Computed values

compound; method; remark; dissociation energy at 0 K [eV]
gas-phase dissociation Mo(NtBu)⁺ → Mo + NtBu⁺ (rearranged); ωB97M-V//ωB97X-D3(BJ); "not checked against measurements; unsure, as CCSD(T) disagrees"; 3.34
gas-phase dissociation InMeI2⁺ → InI2 + CH3⁺; ωB97M-V//ωB97X-D3(BJ); not checked against measurements; 3.45
the gas-phase dissociation RhCp(CO)(PMe3)⁻ → RhCp(CO)⁻ + PMe3; ωB97M-V//ωB97X-D3(BJ); "not checked against measurements; the ion is at best metastable; a dipole-bound anion wouldn't show in this basis"; 0.86
the gas-phase dissociation SnF2Cl2⁻ → SnF2Cl⁻ + Cl; ωB97M-V//ωB97X-D3(BJ); not checked against measurements; 1.99